Q: What does Eliashberg theory (on r2SCAN's linear response, with PBEsol's spin-orbit correction) give for tetragonal Hf₂ZrTa₄Nb₈ (No. 87) (spin-orbit: if heavy)?
A: The Tc (isotropic Migdal–Eliashberg) is 13.7 K, the anisotropic Migdal–Eliashberg critical temperature Tc (r²SCAN, SOC-corrected where applicable) is 14.2 K, the EPC constant λ is 1.34, the Allen-Dynes logarithmic average frequency ωln (r2SCAN, any SOC correction included) is 12.3 meV, the γ (r2SCAN, with SOC correction if any) is 113.57 mJ/(mol K²) and the defect-free London length λL calculated with r2SCAN, including the spin-orbit correction if any is 82 nm.

Task: estimate the isotropic Eliashberg theory in PBEsol result for hexagonal La₂AgSi₃ (No. 187).
Answer: Tc (isotropic Migdal–Eliashberg) 6.6 K